DFT results

r2SCAN+rVV10 run on tetragonal TiNb2Mo3 [P4/mmm], Cr substituting for Nb, on 1 of 8 sublattice sites finished: substitutional energy = 0.8 eV